Simulation summary

DFT-r2SCAN gives Fe7Pd (space group Im-3m) a density of states within about 0.2 eV of the Fermi energy of 0.469 states/eV per atom, a spin polarisation near the Fermi level of -43.79 % and a largest atomic spin magnetic moment of 2.960 Bohr magnetons.
DFT-PBEsol predicts that HfPt2Ag (space group I4/mmm) has a density of states within about 0.2 eV of the Fermi energy of 0.332 states/eV per atom, a mean Fermi velocity ⟨vF⟩ of 6.181 10⁵ m/s, a G_VRH of 89.34 GPa, a VRH Young's modulus of 235.2 GPa, an elastic stiffness coefficient c11 of 281.6 GPa and an elastic stiffness coefficient c12 of 168.4 GPa.